DFT results

According to harmonic transition-state theory on r2SCAN+rVV10//rev-vdW-DF2, CH3CH2OH(ads) → CH3CH2O(ads) + H(ads) on Ir(111) at a F precoverage of 11.6 nm⁻² (lateral cell area: 1.03 nm²) (remark: the same calculation in rev-vdW-DF2 missed its lab check on clean surfaces' barriers) has a log10 of the forward rate constant in s⁻¹ (200 °C) of -3.2, a log10 of the forward rate constant in s⁻¹ (300 °C) of -0.3, a log10 of the forward rate constant in s⁻¹ (400 °C) of 1.7 and a log10 of the backward rate constant in s⁻¹ (300 °C, per site at unit coverages) of 5.8.
According to harmonic transition-state theory on optB88-vdW//rev-vdW-DF2, the reaction MoHO2F* + H* → MoO2F* + H2* on Mo(110) (remark: the same calculation in rev-vdW-DF2 missed its lab check on barriers; only an estimate, as no saddle converged) has a log10 of the forward rate constant in s⁻¹ (200 °C, per site at unit coverages) of -3.1, a log10 of the forward rate constant in s⁻¹ (300 °C, per site at unit coverages) of -0.1, a log10 of the forward rate constant in s⁻¹ (400 °C, per site at unit coverages) of 2.0 and a log10 of the backward rate constant in s⁻¹ (300 °C, per site at unit coverages) of 5.8.
According to harmonic transition-state theory on r2SCAN+rVV10//rev-vdW-DF2, the reaction Rh(acac)(CO)2* → Rh(CO)2* + acac* on Rh(111) precovered with 5.1 O per nm² (1.57 nm² cell, acac: acetylacetonate) (remark: the same calculation in rev-vdW-DF2 missed its lab check on clean surfaces' barriers; the barrier may be too high, as the path starts above the reactants' lowest state; the slab's lower magnetic state isn't used; may be too fast, as any rise to the separated fragments isn't counted) has a log10 of the forward rate constant in s⁻¹ (200 °C) of -1.0, a log10 of the forward rate constant in s⁻¹ (300 °C) of 1.6, a log10 of the forward rate constant in s⁻¹ (400 °C) of 3.5 and a log10 of the reaction probability per collision from the gas (300 °C, if the layer doesn't block it) of 0.0.
At the harmonic transition-state theory on r2SCAN+rVV10//rev-vdW-DF2 level, the reaction AlH(CH3)2* → Al(CH3)2* + H* on Al-terminated θ-CuAl2(001) precovered with 21.9 Cu per nm² (1.46 nm² cell) (remark: the same calculation in rev-vdW-DF2 missed its lab check on clean surfaces' barriers; the surface itself rearranges; the layer rearranges into a lower form than its reference; it may split as it lands; the layer has a lower arrangement that the search missed; the barrier may be too high, as the path starts above the reactants' lowest state; counts from the reactant's rearranged layer; the layer is metastable) shows a log10 of the forward rate constant in s⁻¹ (200 °C) of 8.7, a log10 of the forward rate constant in s⁻¹ (300 °C) of 9.7 and a log10 of the forward rate constant in s⁻¹ (400 °C) of 10.3.
According to harmonic transition-state theory on rev-vdW-DF2, the reaction Ru(tmm)(CO)3* → Ru(CH2C(CH)CH2)(CO)3* + H* on Al-terminated RuAl(100) precovered with 1.9 tmm per nm² (1.61 nm² cell, tmm: trimethylenemethane) (remark: this method missed its lab check on clean surfaces' barriers; may be too fast, as any rise to the separated fragments isn't counted) has a log10 of the forward rate constant in s⁻¹ (200 °C) of 2.5, a log10 of the forward rate constant in s⁻¹ (300 °C) of 4.4 and a log10 of the forward rate constant in s⁻¹ (400 °C) of 5.7.
According to harmonic transition-state theory on RPBE//rev-vdW-DF2, the surface reaction CH3CH2CH2CH2_ads → CH3CH2CH2CH_ads + H_ads on NiSi(111), Ni/Si termination (remark: the barrier may be too low, as DFT didn't follow the whole path) has a log10 of the forward rate constant in s⁻¹ (200 °C) of -0.8, a log10 of the forward rate constant in s⁻¹ (300 °C) of 1.6, a log10 of the forward rate constant in s⁻¹ (400 °C) of 3.3 and a log10 of the backward rate constant in s⁻¹ (300 °C, per site at unit coverages) of 2.9.
According to harmonic transition-state theory on RPBE//rev-vdW-DF2, the reaction SiHCl3* → SiHCl2* + Cl* on Si-terminated Mo5Si3(110) (remark: the reactant is unbound in this method, so this means little) has a log10 of the forward rate constant in s⁻¹ (200 °C) of 4.7, a log10 of the forward rate constant in s⁻¹ (300 °C) of 5.9 and a log10 of the forward rate constant in s⁻¹ (400 °C) of 6.8.
At the harmonic transition-state theory on optB88-vdW//rev-vdW-DF2 level, the reaction CHOH* → COH* + H* on Al-terminated Al3Ta(110) (remark: the same calculation in rev-vdW-DF2 missed its lab check on barriers) shows a log10 of the forward rate constant in s⁻¹ (200 °C) of 3.6, a log10 of the forward rate constant in s⁻¹ (300 °C) of 5.5, a log10 of the forward rate constant in s⁻¹ (400 °C) of 6.8 and a log10 of the backward rate constant in s⁻¹ (300 °C, per site at unit coverages) of 9.8.
According to harmonic transition-state theory on RPBE//rev-vdW-DF2, the decomposition of the PH adsorbate to H and P adatoms on mixed Al/Ir-terminated IrAl(110) (remark: the saddle is mainly another motion than the bond's breaking) has a log10 of the forward rate constant in s⁻¹ (200 °C) of 7.8, a log10 of the forward rate constant in s⁻¹ (300 °C) of 8.8, a log10 of the forward rate constant in s⁻¹ (400 °C) of 9.5 and a log10 of the backward rate constant in s⁻¹ (300 °C, per site at unit coverages) of 3.5.
At the harmonic transition-state theory on rev-vdW-DF2 level, the reaction Al(iPr-amd)Cl2* → AlCl2* + iPr-amd* on Al/Ni-terminated NiAl(110) (iPr-amd: N,N'-diisopropylacetamidinate) (remark: this method missed its lab check on barriers) shows a log10 of the forward rate constant in s⁻¹ (200 °C) of 8.4, a log10 of the forward rate constant in s⁻¹ (300 °C) of 9.2, a log10 of the forward rate constant in s⁻¹ (400 °C) of 9.8, a log10 of the backward rate constant in s⁻¹ (300 °C, per site at unit coverages) of 9.3 and a log10 of the reaction probability per collision from the gas (300 °C) of -1.1.
According to harmonic transition-state theory on optB88-vdW//rev-vdW-DF2, the surface reaction SiF2CH3_ads → CH3_ads + SiF2_ads at the Co/Si-terminated (100) surface of CoSi (remark: the same calculation in rev-vdW-DF2 missed its lab check on barriers) has a log10 of the forward rate constant in s⁻¹ (200 °C) of 3.7, a log10 of the forward rate constant in s⁻¹ (300 °C) of 5.2, a log10 of the forward rate constant in s⁻¹ (400 °C) of 6.3 and a log10 of the backward rate constant in s⁻¹ (300 °C, per site at unit coverages) of 8.5.
According to harmonic transition-state theory on rev-vdW-DF2, N(CH3)3(ads) → CH3N(CH2)CH3(ads) + H(ads) on the Ru(0001) surface (remark: this method missed its lab check on barriers) has a log10 of the forward rate constant in s⁻¹ (200 °C) of 7.4, a log10 of the forward rate constant in s⁻¹ (300 °C) of 8.4, a log10 of the forward rate constant in s⁻¹ (400 °C) of 9.0, a log10 of the backward rate constant in s⁻¹ (300 °C, per site at unit coverages) of 4.0 and a log10 of the reaction probability per collision from the gas (300 °C) of 0.0.
At the harmonic transition-state theory on r2SCAN+rVV10//rev-vdW-DF2 level, SiCl3I(a) → SiCl3(a) + I(a) on the Si-terminated (10-12) face of TaSi2 (remark: the same calculation in rev-vdW-DF2 missed its lab check on barriers) shows a log10 of the forward rate constant in s⁻¹ (200 °C) of 9.3, a log10 of the forward rate constant in s⁻¹ (300 °C) of 9.9, a log10 of the forward rate constant in s⁻¹ (400 °C) of 10.3 and a log10 of the reaction probability per collision from the gas (300 °C) of -2.9.
At the harmonic transition-state theory on rev-vdW-DF2 level, the reaction Ta(N(CH3)2)(NH)* + H* → Ta(NH)* + HN(CH3)2* on N-terminated ε-TaN(10-11) (remark: this method missed its lab check on barriers; the saddle is only one stage's, and another may be higher; DFT didn't follow the whole path) shows a log10 of the forward rate constant in s⁻¹ (200 °C, per site at unit coverages) of -8.7, a log10 of the forward rate constant in s⁻¹ (300 °C, per site at unit coverages) of -4.7, a log10 of the forward rate constant in s⁻¹ (400 °C, per site at unit coverages) of -2.0 and a log10 of the backward rate constant in s⁻¹ (300 °C, per site at unit coverages) of 5.1.
At the harmonic transition-state theory on r2SCAN+rVV10//rev-vdW-DF2 level, the reaction Mo(N(CH3)2)4* → Mo(N(CH3)2)3* + N(CH3)2* on Si-terminated tetragonal MoSi2(112) (remark: the same calculation in rev-vdW-DF2 missed its lab check on barriers; the path may rise further; the barrier may be too low, as DFT didn't follow the whole path; only an estimate, as no saddle converged) shows a log10 of the forward rate constant in s⁻¹ (200 °C) of 8.2, a log10 of the forward rate constant in s⁻¹ (300 °C) of 9.0, a log10 of the forward rate constant in s⁻¹ (400 °C) of 9.5, a log10 of the backward rate constant in s⁻¹ (300 °C, per site at unit coverages) of -24.9 and a log10 of the reaction probability per collision from the gas (300 °C) of 0.0.
At the harmonic transition-state theory on optB88-vdW//rev-vdW-DF2 level, SiClOC(CH3)(CHC(CH3)(O))* → SiOC(CH3)(CHC(CH3)(O))* + Cl* on the Ru/Si-terminated (110) surface of CsCl-type RuSi (remark: the same calculation in rev-vdW-DF2 missed its lab check on barriers) shows a log10 of the forward rate constant in s⁻¹ (200 °C) of 4.0, a log10 of the forward rate constant in s⁻¹ (300 °C) of 5.8, a log10 of the forward rate constant in s⁻¹ (400 °C) of 7.1 and a log10 of the backward rate constant in s⁻¹ (300 °C, per site at unit coverages) of 11.4.